Crystal, Space group, Case, Theory, CBM depth below vacuum [eV]
V₉S₈, #1, "(001) facet, outermost layer V₂S₂, subsurface 2 S, from the bulk band edges", r²SCAN, 4.15
α-barium aluminum pentafluoride, -, "(110) facet, outermost layer a half-occupied layer of F, subsurface F, from the bulk band edges", HSE06, 0.41